At the DFT-PBEsol level, monoclinic V2TiC2 in C2/m (remark: doubtful: it relaxed to a cell whose proportions differ from the given one's by over 8%) shows a DOS within ~0.4 eV of E_F of 0.434 states/eV per atom and a maximum zone-centre vibrational frequency of the computational cell of 723.5 cm^-1.
According to DFT (r2SCAN), orthorhombic Ir6Hf3Mg2Li in Immm has a DOS within ~0.4 eV of E_F of 0.281 states/eV per atom.
According to vdW-DF-cx, monoclinic Bi6In3Ca2Sr in C2/m has a DOS within ~0.4 eV of E_F of 0.447 states/eV per atom and a ΔE_mix vs. P4/mmm SrInBi2 and P4/mmm CaInBi2 of 0.822 meV atom⁻¹.
At the DFT (r2SCAN) level, tetragonal Ru3CrTa4N4 in I4mm shows a DOS within ~0.4 eV of E_F of 0.641 states/eV per atom, a maximum zone-centre vibrational frequency of the computational cell of 652.9 cm^-1 and a ΔE_mix vs. P4/nmm TaCrN and P4/nmm TaRuN of 23.71 meV atom⁻¹.
At the hybrid DFT (HSE06) level, tetragonal Sn2AuBaGe in I4mm shows a DOS within ~0.4 eV of E_F of 0.225 states/eV per atom, a maximum zone-centre vibrational frequency of the computational cell of 196.4 cm^-1 and a ΔE_mix vs. I4mm BaAuSn3 and I4mm BaAuGe3 of 6.703 meV atom⁻¹.
According to optB88-vdW, orthorhombic Ir2Nb2La in Fmmm has a DOS within ~0.4 eV of E_F of 0.686 states/eV per atom.
According to hybrid DFT (HSE06), orthorhombic GaAl2Ag3Au3Y3 in Imm2 (uniaxial strain ε = +2.4% along [001]) has a DOS within ~0.4 eV of E_F of 0.305 states/eV per atom.
At the HISS level, orthorhombic AlZr2 in Amm2 shows a DOS within ~0.4 eV of E_F of 0.461 states/eV per atom.
According to vdW-DF2, rhombohedral W3NiTiHf in R3m has a DOS within ~0.4 eV of E_F of 1.095 states/eV per atom.
At the DFT (LDA) level, monoclinic AgPt3 in C2/m shows a DOS within ~0.4 eV of E_F of 1.136 states/eV per atom.
At the TM level, Y3Zn2CdIn6 in C2/m shows a DOS within ~0.4 eV of E_F of 0.359 states/eV per atom.
According to DFT-PBEsol, cubic Mn in Pm-3n has a DOS within ~0.4 eV of E_F of 1.631 states/eV per atom.
At the DFT-PBEsol level, Pd3Pt3Cu2 in Immm shows a DOS within ~0.4 eV of E_F of 1.229 states/eV per atom, an arithmetic mean of the Voigt and Reuss shear moduli of 67.22 GPa, a Hill-averaged Young's modulus of 183.4 GPa, a maximum zone-centre vibrational frequency of the computational cell of 239.0 cm^-1, a ΔE_mix vs. P4/mmm Pt3Cu and P4/mmm Pd3Cu of -18.32 meV atom⁻¹ and a Hill-averaged Poisson ratio of 0.364.
At the rMS-RPBEl level, orthorhombic Ga2Au3Cu3 in Fmmm shows a DOS within ~0.4 eV of E_F of 0.311 states/eV per atom.
According to DFT-PBEsol, tetragonal Al3AuFeMn in I4/mmm has a DOS within ~0.4 eV of E_F of 0.758 states/eV per atom, an electron spin polarization in an energy window around E_F of -51.12 % and a largest on-site spin moment of 1.607 μ_B.
According to DFT (r2SCAN), rock salt InSe in Fm-3m has a DOS within ~0.4 eV of E_F of 0.448 states/eV per atom.
At the hybrid DFT (HSE06) level, WTiSe3Te in P3m1 shows a DOS within ~0.4 eV of E_F of 0.243 states/eV per atom.
According to rVV10, monoclinic LaGe in P21/m has a DOS within ~0.4 eV of E_F of 0.810 states/eV per atom.
According to AM05, rhombohedral In7N3Sb4 in R3 has a DOS within ~0.4 eV of E_F of 0.222 states/eV per atom.
At the r2SCAN+rVV10 level, Ni4CuAgAl6 in C2/m shows a DOS within ~0.4 eV of E_F of 0.278 states/eV per atom.
According to hybrid DFT (HSE06), rhombohedral Cu3HfSeS3 in R3m has a DOS within ~0.4 eV of E_F of 0.624 states/eV per atom and a ΔE_mix vs. P-43m HfCu3S4 and P-43m HfCu3Se4 of -4.750 meV atom⁻¹.
At the hybrid DFT (HSE06) level, Ti3SnN2 in P63/mmc shows a DOS within ~0.4 eV of E_F of 0.417 states/eV per atom.
At the rVV10 level, monoclinic In2TaF8 in C2/m shows a DOS within ~0.4 eV of E_F of 0.076 states/eV per atom.
According to r2SCAN+D3(BJ)+SOC, Zr5ScRu2Pt4 in I4mm has a DOS within ~0.4 eV of E_F of 0.648 states/eV per atom and a ΔE_mix vs. P4/mmm Sc3RuPt2 and P4/mmm Zr3RuPt2 of -1.163 meV atom⁻¹.
At the DFT (r2SCAN) level, monoclinic VTi2C2N in C2/m shows a DOS within ~0.4 eV of E_F of 0.402 states/eV per atom and a maximum zone-centre vibrational frequency of the computational cell of 726.5 cm^-1.
According to DFT-PBEsol, orthorhombic WS3 in Pmma (remark: doubtful) has a DOS within ~0.4 eV of E_F of 0.287 states/eV per atom.
According to hybrid DFT (HSE06), rhombohedral AlV3NbTa in R3m has a DOS within ~0.4 eV of E_F of 0.801 states/eV per atom, a maximum zone-centre vibrational frequency of the computational cell of 457.7 cm^-1 and a ΔE_mix vs. R-3m Nb2V3Al and R-3m Ta2V3Al of 0.311 meV atom⁻¹.
At the DFT-PBEsol level, Y2AgF8 in C2/m shows a DOS within ~0.4 eV of E_F of 0.225 states/eV per atom, an arithmetic mean of the Voigt and Reuss shear moduli of 28.03 GPa, a Hill-averaged Young's modulus of 72.01 GPa, a Hill-averaged Poisson ratio of 0.284, a speed of sound (longitudinal, polycrystalline) of 4.517 km/s and a speed of sound (shear waves, polycrystal) of 2.479 km/s.
At the DFT-PBEsol level, SrCa3Ag6Ge2 in R3m (remark: doubtful: it relaxed to a cell whose proportions differ from the given one's by over 8%) shows a DOS within ~0.4 eV of E_F of 0.524 states/eV per atom.
At the HSEsol+SOC level, La2NiZnB in P4/mmm shows a DOS within ~0.4 eV of E_F of 0.618 states/eV per atom.
According to WC, TaNb3V4Al4 in Pmm2 (-0.5% biaxial strain in the (001) plane) has a DOS within ~0.4 eV of E_F of 0.878 states/eV per atom.
At the DFT-PBEsol level, Al2NP in Pmm2 shows a DOS within ~0.4 eV of E_F of 0.072 states/eV per atom, an arithmetic mean of the Voigt and Reuss shear moduli of 54.75 GPa, a Hill-averaged Young's modulus of 138.9 GPa, a Hill-averaged Poisson ratio of 0.269, an empirically estimated Vickers hardness of 8.267 GPa and a speed of sound (longitudinal, polycrystalline) of 7.803 km/s.